Calculated properties

PBE+D3(BJ) gives 1T-tin diselenide (space group P-3m1, No. 164) a mean electron mass of 0.26 electron masses. Measurements on it find an electron mass of 0.4 m_e (trigonal).
PBE+D4 predicts that zinc-blende indium antimonide (remark: doubtful) has a longitudinal speed of sound in a polycrystal of 3.373 km/s, a transverse speed of sound in a polycrystal of 1.715 km/s and an elastic Debye temperature of 175.0 K. As measured, it has a longitudinal speed of sound of 3.7 km/s, a transverse speed of sound of 1.91 km/s (293 K) and a Debye temperature of 202.5 K (zincblende, from elastic constants, referred to 0 K).